Compound, Space group, Case, Functional, Remark, Formation energy [eV per atom], observed
YScAl₄N₆, "Cm, No. 8", -, DFT (LDA), doubtful: it includes the strain energy of another functional's geometry, -1.82, -
TaW₂ZrS₈, "Pmm2, No. 25", -, r2SCAN+rVV10, doubtful: it includes the strain energy of another functional's geometry, -1.13, -
Pt₂GeSi, "P2₁, No. 4", -, PET-MAD-S 1.6 (machine-learned potential), doubtful, -0.42, -
Sc3GaO6, R3, -, DFT-PBE, doubtful: it includes the strain energy of another functional's geometry, -3.02, -
rhombohedral InSe, -, -, PBE+D3(BJ), -, -0.48, "formation enthalpy -118 kJ/mol (rhombohedral, 298 K)"
CdZn₂O₃, "P31m, No. 157", -, DFT-PBEsol, -, -1.31, -
3R-WS₂, "R3m, No. 160", -, vdW-DF-cx, doubtful: it includes the strain energy of another functional's geometry, -1.06, WS2 (P63/mmc): formation enthalpy -259.41 kJ/mol (298 K)
InGaSb₂, "P3m1, No. 156", -, PET-OMat-S (machine-learned potential), -, -0.10, -
GeSb₂SeTe₃, "R3m, No. 160", "isolated sheet, 1 layer thick", DFT (LDA), doubtful: it includes the strain energy of another functional's geometry, -0.02, -
ZrSnS₄, "P2/m, No. 10", "isolated sheet, 1 layer thick", r2SCAN+rVV10, doubtful: it includes the strain energy of another functional's geometry, -1.09, -
pyrite-type CuS₂, -, -, DFT (LDA), -, -0.35, -
AlIn₃N₄, "P3m1, No. 156", -, DFT-PBE, -, -0.17, -
Sr₂HfTiO₆, "P4/mbm, No. 127", -, DFT-PBEsol, -, -3.39, -
Pd₆SiGe₂, "P3, No. 143", -, DFT-PBE, -, -0.57, -
Ti3CrFe4S8, P-3m1, -, RPBE, doubtful: it includes the strain energy of another functional's geometry, -0.81, -
NbCr3C4, C2/m, -, PET-OMat-S (machine-learned potential), -, 0.02, -
Ca₂ZrTiO₆, "Fm3̄m, No. 225", -, DFT-r2SCAN, -, -3.44, -
YSc₂Al₃N₆, "Cm, No. 8", -, DFT (LDA), doubtful: it includes the strain energy of another functional's geometry, -1.92, -
Ba₄Zr₂TiNbO₁₂, "I4/mmm, No. 139", -, SevenNet-0 (machine-learned potential), -, -3.12, -
Pd₃Ni₅, "Pm, No. 6", -, DFT-PBEsol, -, 0.10, -
NaY₂ScS₄, "C2/m, No. 12", -, PET-MAD-S 1.6 (machine-learned potential), -, -2.17, -
In₃GaSe₃S, "Pm, No. 6", -, PET-OMat-S+D3(BJ) (machine-learned potential), -, -0.52, -
Pt₆SiGe₂, "P6̄, No. 174", -, PET-OMat-S (machine-learned potential), -, -0.44, -
CoCu, "P6̄m2, No. 187", -, PW91, doubtful: it includes the strain energy of another functional's geometry, 0.17, -